Calculated properties

| Formula | System | Method | Remark | Grafting energy per molecule from the vapour onto the ungrafted surface (favourable when negative) [eV] | ΔE_rxn per unit area (vs uncoated surface + gas, negative if exothermic) [eV/nm²] | Substrate work function before coating [eV] |
|---|---|---|---|---|---|---|
| bare Cu(100) | ordered monolayer of the carboxylic acid C3H6O2 (R-COOH → RCOO* + ½ H2, R = ethyl), 4.51 molecules per nm², 2 per cell | rev-vdW-DF2 | not checked against measurements | -1.05 | -4.7 | 4.81 |